DFT results

tetragonal TlCrBrCl2 in P4/mmm, #123 was studied in r²SCAN+U+rVV10, where its wavelength (dip in reflectance) equals 700 nm and its reflectance (dip in reflectance) equals 2 %.

hexagonal BaAl5 in P6/mmm, #191 was studied in DFT (r2SCAN), where its wavelength (dip in reflectance) equals 740 nm and its reflectance (dip in reflectance) equals 62 %.

Ca2GaSn in Amm2 was studied in DFT (r2SCAN), where its wavelength (dip in reflectance) equals 550 nm and its reflectance (dip in reflectance) equals 42 %.

Within DFT (r2SCAN), SrAuGe in P63/mmc is found to have a wavelength (dip in reflectance) of 580 nm and a reflectance (dip in reflectance) of 50 %.